- AgIn2PSe2 (I-4m2), -1% biaxial strain in the (001) plane: optPBE-vdW (remark: without LO-TO splitting) highest-frequency Γ mode without LO–TO splitting 297 cm-1